First-principles data

Compound; Theory; Remark; Result
lone Cu adatom on Cu(111) capped with one pseudomorphic Ir monolayer; transition-state theory on RPBE; "not checked against measurements; probably depends on the cell's size; the added element's arrangement is assumed; the prefactor is assumed, and may be tenfold off"; "site-to-site jump frequency per path along the easiest direction at 25 °C 8.6e+10 s⁻¹; site-to-site jump frequency per path along the easiest direction at 100 °C 2.5e+11 s⁻¹"
single tungsten adatom on Mo(110) whose surface layer is a quarter In; transition-state theory on r2SCAN+rVV10; "not checked against measurements; the added element's arrangement is assumed"; "site-to-site jump frequency per path along the easiest direction at 25 °C 1.8e-26 s⁻¹; site-to-site jump frequency per path along the easiest direction at 100 °C 1.1e-18 s⁻¹; site-to-site jump frequency per path along the easiest direction at 250 °C 7.8e-10 s⁻¹; site-to-site jump frequency per path along the easiest direction at 400 °C 6.4e-05 s⁻¹"